Calculated properties

Ge4Si11C (space group No. 8), neutral H interstitial defect (H_{i}), 32-atom supercell by DFT (LDA) → DOS within ~0.4 eV of E_F 0.091 states/eV per atom
La4IrPdTe2 (space group No. 10), neutral Ir monovacancy (VIr), 32-atom supercell by optB88-vdW → DOS within ~0.4 eV of E_F 0.699 states/eV per atom